Simulation summary

formula, space group, functional, average distance from Ca to its 17 nearest neighbors [Å]
CaEuGe₆PdPt, "Amm2, no. 38", PBEsol, 3.362